DFT results

Bi3In5S12 in C2/m, hole trapped by its own lattice distortion / r2SCAN / Et − Ev: 0.50 eV / strain energy of the distorted lattice: 0.50 eV / hopping barrier: 0.00 eV